DFT results

[DFT (PBEsol)] chalcopyrite zinc tin arsenide, substitutional Fe impurity at the Zn site (Fe_Zn), site fraction 1/8 (remark: doubtful: the moment doesn't fit the electron count, so bands are partly filled on this k-mesh): net spin moment of the cell = 2.667 μB, largest spin moment on one atom = 2.129 μB
[HSE12s] MgRh2, (10-10)-cut slab, approximately 13 Å thick: theoretical band gap = 0.00 eV
[r²SCAN+SOC] HfMoN2 [Pnma], (010) surface, 7.5 Å film: density of states within about 0.2 eV of the Fermi level = 0.364 states/eV per atom
[HSE06 hybrid DFT] strontium iron niobate(010) surface [#14], slab thickness = 8.3 Å (remark: not the ground state): surface energy = 1.16 J/m2
[r2SCAN meta-GGA] Rb2Na2Cd2TeSe3 [#6]: shear modulus (Hill average) = 5.60 GPa, Young's modulus (Hill average) = 15.17 GPa, energy of mixing from RbNaCdTe2 and RbNaCdSe2 in the P2/m structure = 5.005 meV/atom, Poisson's ratio (Hill average) = 0.354, longitudinal speed of sound in a polycrystal = 2.430 km/s, transverse speed of sound in a polycrystal = 1.156 km/s
[DFT (PBEsol)] CrIrGa2(110) surface [#225], slab thickness = 10.7 Å: mean distance to the nearest neighbour = 2.564 Å, distance between the film's outermost nuclei = 8.991 Å, shortest distance between two atoms = 2.504 Å
[DFT (PBEsol)] Ga2Al3 [R-3m], neutral Al interstitial, 65-atom cell, Al-rich (remark: doubtful: a label or description may not fit the structure that was computed): formation energy = 1.38 eV
[r²SCAN+rVV10] SrPt3Si2 [#194], neutral Si on the Pt site (Si_Pt) (12-fold site), cell size N_atoms = 36 (remark: doubtful): density of states within about 0.4 eV of the Fermi level = 0.350 states/eV per atom
[r2SCAN meta-GGA] Hf2CrB6(10-10) surface [#191], slab thickness = 9.2 Å (remark: doubtful): work function = 4.37 eV
[DD-RSH-CAM] Ba4HfO6 [#167], substitutional La impurity at the Ba site (La_Ba) (6-fold site), site fraction 1/16 (remark: doubtful): net spin moment of the cell = 1 μB
[r2SCAN meta-GGA] Pt2ZnSi2 [C2/m], (110) surface, 16.5 Å film: density of states within about 0.2 eV of the Fermi level = 0.244 states/eV per atom
[DFT (PBEsol)] Nb3SiN(110) surface [#63], slab thickness = 6.3 Å: work function = 3.84 eV
[DFT (PBEsol)] ZnSnSiO5 [#38], neutral Zn on the Sn site (Zn_Sn), cell size N_atoms = 48: mean outward shift of the defect site's first shell of neighbours = 0.039 Å, largest shift of a host atom = 0.335 Å
[SevenNet-l3i5 (machine-learned potential)] V8Cr [#139]: volume = 13.2 Å³/atom
[HSE06 hybrid DFT] KGeH3 [Pm]: lattice constant a = 7.392 Å, lattice constant b = 4.750 Å, lattice constant c = 5.387 Å
[vdW-DF2] Nb2MoWSe8 [#6]: density of states within about 0.4 eV of the Fermi level = 0.420 states/eV per atom
[HSE06 hybrid DFT] Mo7Ag [#123], neutral Mo on the Ag site (Mo_Ag), 32-atom host supercell, Mo-rich regime (remark: doubtful: it includes the strain energy of another functional's geometry): formation energy = 0.00 eV
[MACE-MPA-0 (machine-learned potential)] Zr2MoN3 [#12]: lowest optical phonon at the zone centre (negative if imaginary) = 76.68 cm⁻¹
[HSE06 hybrid DFT] Ca2Zn2SiGe(11-20) surface [#187], slab thickness = 4.2 Å: theoretical band gap = 0.41 eV
[HSE12s] Sc5Se4S [Immm]: density of states within about 0.4 eV of the Fermi level = 0.498 states/eV per atom
[PET-OMAD-S (machine-learned potential)] TaAlB(001) surface [#63], slab thickness = 4.6 Å: surface energy = 2.74 J/m2
[rSCAN] TaSi6C7 [#160] (remark: doubtful: it includes the strain energy of another functional's geometry): formation energy = -0.23 eV/atom
[HSE06 hybrid DFT] Li4Sc3InTe8 [C2/m]: formation energy = -1.17 eV/atom
[PBEsol+DMFT] CoAu2In2 [#156]: largest lasting moment of a d shell in the paramagnet = 0.911 μB, largest instantaneous moment of a d shell = 1.584 μB